Computed values

According to rSCAN, Ge5C3 in P3m1 has a mean density of states in a window of roughly ±0.2 eV centred on E_F of 0.258 states/eV per atom.

According to DFT (PBEsol), trigonal InBSb₂ in P3m1, trigonal has a mean density of states in a window of roughly ±0.2 eV centred on E_F of 0.248 states/eV per atom and a ⟨v_F⟩ of 5.119 10⁵ m/s.

According to DFT (PBE), orthorhombic Ta₂WMoC₄ in Amm2, orthorhombic (+1.5% biaxial strain in the (010) plane) has a mean density of states in a window of roughly ±0.2 eV centred on E_F of 0.614 states/eV per atom.

According to r2SCAN meta-GGA, monoclinic Cu₃Al₄ in C2/m, monoclinic has a mean density of states in a window of roughly ±0.2 eV centred on E_F of 0.331 states/eV per atom.

According to DFT (PBEsol), tetragonal Sr₂RuNbO₆ in P4/mmm, tetragonal has a mean density of states in a window of roughly ±0.2 eV centred on E_F of 0.285 states/eV per atom, a spin polarization P close to the Fermi level of -1.73 % and a highest spin magnetic moment among all atomic sites of 0.508 Bohr magnetons.

According to DFT (PBE), tetrataenite (NiFe) (-1.5% biaxial strain in the (100) plane) has a mean density of states in a window of roughly ±0.2 eV centred on E_F of 0.628 states/eV per atom, a ⟨v_F⟩ of 4.635 10⁵ m/s, a spin polarization P close to the Fermi level of -25.36 % and a highest spin magnetic moment among all atomic sites of 2.506 Bohr magnetons. Experimentally, unstrained Fe0.5Ni0.5 (alloy, Fm-3m) has an ordered moment of 2.6 μB (for Fe, neutron diffraction and magnetometry).

At the r2SCAN meta-GGA level, orthorhombic Ta₂NbSi₆ in C222, orthorhombic (-1.5% biaxial strain in the (001) plane) shows a mean density of states in a window of roughly ±0.2 eV centred on E_F of 0.357 states/eV per atom, a strain energy of 9.375 meV/atom and a mean in-plane stress (negative in compression) of -6.958 GPa.

At the DFT (PBEsol) level, orthorhombic ZrRu₂Nb₂N₅ in Imm2, orthorhombic (at 10 GPa) shows a mean density of states in a window of roughly ±0.2 eV centred on E_F of 0.492 states/eV per atom.

At the r2SCAN meta-GGA level, cubic CuMg in Pm-3m, cubic shows a mean density of states in a window of roughly ±0.2 eV centred on E_F of 0.283 states/eV per atom and a ⟨v_F⟩ of 12.13 10⁵ m/s.

According to DFT-LDA, L12 LaPb₃ in Pm-3m, cubic has a mean density of states in a window of roughly ±0.2 eV centred on E_F of 0.706 states/eV per atom.

At the r2SCAN meta-GGA level, trigonal cadmium tin nitride (CdSnN₂) in P3m1, trigonal (at 3 GPa) shows a mean density of states in a window of roughly ±0.2 eV centred on E_F of 0.132 states/eV per atom.

According to DFT (PBE), a nanosheet of TaWS₄ has a mean density of states in a window of roughly ±0.2 eV centred on E_F of 0.407 states/eV per atom.

According to DFT (PBE), trigonal Sn₃SiGe₄ in P3m1, trigonal (+2% uniaxial strain along [0001]) has a mean density of states in a window of roughly ±0.2 eV centred on E_F of 0.197 states/eV per atom, a strain energy of 2.923 meV/atom and a σ (uniaxial, tension positive) of 1.829 GPa.

According to optB88-vdW, monoclinic PtPdTe₂S₂ in Pm, monoclinic has a mean density of states in a window of roughly ±0.2 eV centred on E_F of 0.215 states/eV per atom.

According to DFT (PBE), cubic Fe₃ZnC in Pm-3m, cubic has a mean density of states in a window of roughly ±0.2 eV centred on E_F of 0.731 states/eV per atom, a spin polarization P close to the Fermi level of -71.97 % and a highest spin magnetic moment among all atomic sites of 1.462 Bohr magnetons.

At the PBE+D3(BJ) level, trigonal V₂S₂SeTe in P3m1, trigonal shows a mean density of states in a window of roughly ±0.2 eV centred on E_F of 0.586 states/eV per atom, a spin polarization P close to the Fermi level of -4.44 % and a highest spin magnetic moment among all atomic sites of 0.719 Bohr magnetons.

At the r2SCAN meta-GGA level, tetragonal PbCdH₄ in P4/mmm, tetragonal (at 2 GPa) shows a mean density of states in a window of roughly ±0.2 eV centred on E_F of 0.075 states/eV per atom.

According to DFT (PBEsol), rhombohedral In₂GaAlSe₆ in R3, rhombohedral (remark: doubtful) has a mean density of states in a window of roughly ±0.2 eV centred on E_F of 0.019 states/eV per atom.

At the DFT (PBE) level, orthorhombic calcium trisulfide (CaS₃) in Pmm2, orthorhombic (remark: doubtful) shows a mean density of states in a window of roughly ±0.2 eV centred on E_F of 0.158 states/eV per atom.

At the DFT (PBE) level, a sheet of WNbS2Te2 shows a mean density of states in a window of roughly ±0.2 eV centred on E_F of 0.637 states/eV per atom.

According to PBE+D3(BJ), TaWSe4 in P-6m2 (-2% uniaxial strain along [11-20]) has a mean density of states in a window of roughly ±0.2 eV centred on E_F of 0.440 states/eV per atom, a strain energy of 4.561 meV/atom and a σ (uniaxial, tension positive) of -3.549 GPa.

At the DFT (PBE) level, orthorhombic Ag₃Cu₃Sn₂ in Pmm2, orthorhombic (+1.5% biaxial strain in the (100) plane, other dimensions held) shows a mean density of states in a window of roughly ±0.2 eV centred on E_F of 0.299 states/eV per atom and a mean in-plane stress (negative in compression) of 2.357 GPa.

According to rVV10, Mg6LuSc in P-6m2 (+5.4% shear strain between [11-20] and [0001]) has a mean density of states in a window of roughly ±0.2 eV centred on E_F of 0.859 states/eV per atom, a strain energy of 3.764 meV/atom and a τ of 0.976 GPa.

At the DFT (PBEsol) level, tetragonal Cd₄SeTe₃ in P4/mmm, tetragonal shows a mean density of states in a window of roughly ±0.2 eV centred on E_F of 0.410 states/eV per atom.